We ran MS0 on triclinic C$_{12}$H$_{8}$N$_{2}$O$_{4}$ (P$\bar{1}$) (pressurized to 1 GPa) and found that its reciprocal of the direction-averaged inverse hole effective mass is 3.887 m_e.